Computed values

Q: What does LDA give for ReAsF [P-6m2] (at 1.5 GPa)?
A: The density of states within about 0.2 eV of the Fermi energy is 0.655 states/eV per atom.

Task: estimate the WC result for SnNiAg2 [F-43m, No. 216] (-1% uniaxial strain along [001]).
Answer: density of states within about 0.2 eV of the Fermi energy 0.441 states/eV per atom, Fermi-surface average of v_F 7.577 10⁵ m/s, E(ε) − E(0) 0.121 meV atom⁻¹ and uniaxial stress σ (positive in tension) -0.113 GPa

Task: estimate the r²SCAN result for RuHfSr2O6 [I4/m, No. 87] (-1% biaxial strain in the (001) plane).
Answer: density of states within about 0.2 eV of the Fermi energy 0.266 states/eV per atom, electron spin polarization in an energy window around E_F -100 % and maximum local spin moment 1.473 Bohr magnetons

Q: What does LDA give for TiMo [C2/m]?
A: The density of states within about 0.2 eV of the Fermi energy is 1.200 states/eV per atom and the Fermi-surface average of v_F is 3.463 10⁵ m/s.

Q: What does r²SCAN give for AgBSi [P6_3/mmc, No. 194] (at 10 GPa)?
A: The density of states within about 0.2 eV of the Fermi energy is 0.137 states/eV per atom.

Task: estimate the LDA (VWN) result for an atomically thin sheet of PtSeTe.
Answer: density of states within about 0.2 eV of the Fermi energy 0.309 states/eV per atom

Q: What does PBE give for Sb3N5 [Imm2, No. 44] (remark: doubtful)?
A: The density of states within about 0.2 eV of the Fermi energy is 0.045 states/eV per atom.

Task: estimate the PBE result for Pb3SnSi [R3m, No. 160].
Answer: density of states within about 0.2 eV of the Fermi energy 0.215 states/eV per atom

Task: estimate the PBEsol result for Co3PtSiGe3 [Pm, No. 6].
Answer: density of states within about 0.2 eV of the Fermi energy 0.403 states/eV per atom

Task: estimate the SCAN result for PdCuNaH4 [I-4m2, No. 119] (remark: doubtful).
Answer: density of states within about 0.2 eV of the Fermi energy 0.042 states/eV per atom

Task: estimate the PBE result for FeMoCa2Si2 [P-4m2, No. 115] (at 6 GPa).
Answer: density of states within about 0.2 eV of the Fermi energy 0.616 states/eV per atom, electron spin polarization in an energy window around E_F 35.83 % and maximum local spin moment 2.250 Bohr magnetons

Task: estimate the rSCAN result for AgAlTe2 [P-3m1] (+1.5% biaxial strain in the (0001) plane).
Answer: density of states within about 0.2 eV of the Fermi energy 0.098 states/eV per atom

Task: estimate the LDA result for TaMo2CrN4 [P3m1] (at 9 GPa) (remark: doubtful).
Answer: density of states within about 0.2 eV of the Fermi energy 0.371 states/eV per atom

Task: estimate the r2SCAN+SOC result for Nb2Hf2ZrN5 [Imm2, No. 44] (on the lattice of ZrRu2Nb2N5).
Answer: density of states within about 0.2 eV of the Fermi energy 0.375 states/eV per atom

Task: estimate the rev-vdW-DF2 result for TaNb2C3 [Immm] (-1.5% uniaxial strain along [001]).
Answer: density of states within about 0.2 eV of the Fermi energy 0.333 states/eV per atom, E(ε) − E(0) 3.832 meV atom⁻¹ and uniaxial stress σ (positive in tension) -7.531 GPa

Q: What does PBEsol give for ZnTaScAs [Pmmn, No. 59]?
A: The density of states within about 0.2 eV of the Fermi energy is 0.440 states/eV per atom.